Simulation summary

Q: What does r2SCAN meta-GGA give for tetragonal Ca2Rh3PdSn4 (space group P-4m2, No. 115)?
A: The colour CIELAB (L*) is 79, the colour CIELAB (a*) is 1, the colour CIELAB (b*) is 12 and the colour CIELAB (C*) is 12.

Q: What does r2SCAN meta-GGA give for Hf2ZrPdCu2Al3 (space group Amm2)?
A: The colour CIELAB (L*) is 77, the colour CIELAB (a*) is 0.00, the colour CIELAB (b*) is 1 and the colour CIELAB (C*) is 1.

Task: estimate the r2SCAN meta-GGA result for tetragonal Ti2Ni3Al (space group P4/mmm, No. 123).
Answer: colour CIELAB (L*) 71, colour CIELAB (a*) -6, colour CIELAB (b*) -7 and colour CIELAB (C*) 9

Q: What does r2SCAN meta-GGA give for tetragonal Y4In3Al (space group P4/mmm, No. 123)?
A: The colour CIELAB (L*) is 82, the colour CIELAB (a*) is 1, the colour CIELAB (b*) is -1 and the colour CIELAB (C*) is 1.

Q: What does r2SCAN meta-GGA give for orthorhombic ZrPdCu2 (space group Pmmn, No. 59)?
A: The colour CIELAB (L*) is 77, the colour CIELAB (a*) is 0.00, the colour CIELAB (b*) is 0.00 and the colour CIELAB (C*) is 1.

Q: What does r2SCAN meta-GGA give for D03 YMg3?
A: The colour CIELAB (L*) is 82, the colour CIELAB (a*) is -5, the colour CIELAB (b*) is 6 and the colour CIELAB (C*) is 8.

Q: What does r2SCAN meta-GGA give for hexagonal HfTiSbAs (space group P63mc, No. 186)?
A: The colour CIELAB (L*) is 74, the colour CIELAB (a*) is 0.00, the colour CIELAB (b*) is -1 and the colour CIELAB (C*) is 1.

Task: estimate the r2SCAN meta-GGA result for tetragonal Ni7GaSb2 (space group I4/mmm, No. 139).
Answer: colour CIELAB (L*) 83, colour CIELAB (a*) 0.00, colour CIELAB (b*) 11 and colour CIELAB (C*) 11